Calculated properties

When Zn vacancy in Mg3ZnO4 [Pm-3m] is calculated with r2SCAN with HSE06 band edges (remark: further charges may be stable), the (-1/-2) double acceptor level above the valence band is 0.98 eV and the (-1/-2) double acceptor level below the conduction band is 3.22 eV.
We ran r2SCAN with HSE06 band edges on Sb on Te's site in In2TeO6 [P321] (site 1a at 0 0 0) (remark: further charges may be stable) and found that its acceptor ionization energy (0/-1) is 1.10 eV and its (0/-1) acceptor level below the conduction band is 1.99 eV.
When the point defect Va_{V} in maricite-type VMgAgO₄ is calculated with r2SCAN with HSE06 band edges (remark: further charges may be stable), the (-4/-5) transition level above the valence band is 2.95 eV and the (-4/-5) transition level below the conduction band is 0.87 eV.
When the point defect F_{O} in Zn₂SrBaO₂Se₂ [P3m1, no. 156] (site 1c at 2/3 1/3 0.45) is calculated with HSE (remark: further charges may be stable), the (+1/0) donor level above the valence band is 3.11 eV and the donor ionization energy (+1/0) is 0.03 eV.
When N on Se's site in Cu2BeSiSe4 [I-42m] is calculated with HSE, the acceptor ionization energy (0/-1) is 0.08 eV and the (0/-1) acceptor level below the conduction band is 1.62 eV.
We ran DD-RSH-CAM on F vacancy in YSeF [P21/m] (site 2e at 0.91 0.25 0.69) and found that its (+1/0) donor level above the valence band is 3.64 eV and its donor ionization energy (+1/0) is 0.07 eV.
When S on F's site in LiSbF6 [R-3] is calculated with r2SCAN with HSE06 band edges (remark: further charges may be stable), the acceptor ionization energy (0/-1) is 5.92 eV and the (0/-1) acceptor level below the conduction band is 1.84 eV.
We ran DD-RSH-CAM on the point defect W_{Ta} in LuTaO₄ (lutetium tantalate) [I4₁/a, no. 88] and found that its (+1/0) donor level above the valence band is 4.39 eV, its donor ionization energy (+1/0) is 2.85 eV, its acceptor ionization energy (0/-1) is 5.00 eV and its (0/-1) acceptor level below the conduction band is 2.23 eV.
We ran r2SCAN with HSE06 band edges on the point defect v_{Lu} in Lu₂Ge₂O₇ (lutetium pyrogermanate) [P-1, no. 2] (site 2i at 0.23 0.45 0.24) (remark: further charges may be stable) and found that its (+3/+2) triple donor level above the valence band is 0.24 eV, its (+3/+2) triple donor level below the conduction band is 5.07 eV, its (+2/+1) double donor level above the valence band is 0.71 eV, its (+2/+1) double donor level below the conduction band is 4.59 eV, its (+1/0) donor level above the valence band is 1.14 eV and its donor ionization energy (+1/0) is 4.16 eV.
When S on N's site next to a vacancy of N in BN [F-43m] is calculated with PBE0 (remark: S_N–v_N(0) can rearrange into a lower defect; S_N–v_N(-2) can rearrange into a lower defect; S_N–v_N(-2) has rearranged away from the named sites; S_N–v_N can rearrange into a lower defect), the (0/-2) transition level above the valence band is 5.44 eV.
We ran r2SCAN with HSE06 band edges on the point defect v_{O} in Hf₃Sr₂O₈ [C2/m, no. 12] (site 4i at 0.4 0 0.54) (remark: further charges may be stable) and found that its (+2/+1) double donor level above the valence band is 3.31 eV, its (+2/+1) double donor level below the conduction band is 2.64 eV, its (+1/0) donor level above the valence band is 4.29 eV and its donor ionization energy (+1/0) is 1.66 eV.
When the point defect Al_{Zn} in Zn₂OS [I-42d, no. 122] is calculated with HSE, the (+1/0) donor level above the valence band is 2.53 eV and the donor ionization energy (+1/0) is 0.03 eV.
We ran HSE on the point defect Hᵢ in NaP₁₅ [P-1, no. 2] and found that its (+1/-1) transition level above the valence band is 1.57 eV and its (+1/-1) transition level below the conduction band is 0.47 eV.
When the point defect Cl_{O} in alpha-neodymium metaborate (site 8f at 0.2 0.41 0.5) is calculated with r2SCAN with HSE06 band edges (remark: 4f levels left out), the (+1/-1) transition level above the valence band is 4.98 eV and the (+1/-1) transition level below the conduction band is 2.40 eV.
We ran HSE on the point defect Pm_{Sn} in Sn₂InBi₃Se₈ [C2/m, no. 12] (remark: 4f levels left out) and found that its (+1/0) donor level above the valence band is 0.65 eV and its donor ionization energy (+1/0) is 0.00 eV.
We ran r2SCAN with HSE06 band edges on the point defect Ni_{Ti} in Ti₂Ca₃O₇ [Cmc2₁, no. 36] and found that its (-1/-2) double acceptor level above the valence band is 2.20 eV and its (-1/-2) double acceptor level below the conduction band is 1.86 eV.